Cu₄NiSi₂S₇ (P1, no. 1), substitutional silver impurity at the copper site (site 2 of 2), 1 in 8 / GGA-PBEsol / a-axis lattice constant: 5.234 Å / length of lattice vector b: 6.310 Å / unit-cell parameter c: 8.095 Å / avg. dopant–NN distance (4 neighbors): 2.446 Å / change in cell volume per atom: 1.980 %
RhAg₇ (Fm-3m, no. 225), substitutional zinc impurity at the silver site (next to 12 Ag), 3.57% Zn / r²SCAN / a-axis lattice constant: 8.102 Å / avg. dopant–NN distance (12 neighbors): 2.837 Å / change in cell volume per atom: -0.742 %